Zn at the (11-23)[1-100] symmetric tilt grain boundary in hcp Ru, taking the place of ruthenium atoms, 1.21 solute atoms per square nanometre by r²SCAN → nearest-neighbor Zn-Ru distance (shortest) 2.66 Å, Bader charge of the Zn solute 0.34 e, solute-induced expansion normal to the boundary (relative to the clean boundary) 0.00 Å
CsCl-type RuAl Σ3 (112)[1-10] symmetric tilt boundary with Zn replacing Al, areal solute density 1.15 atoms/nm² by r²SCAN → nearest-neighbor Zn-Ru distance (shortest) 2.57 Å, nearest-neighbor Zn-Al distance (shortest) 2.63 Å, Bader charge of the Zn solute 0.17 e, solute-induced expansion normal to the boundary (relative to the clean boundary) 0.00 Å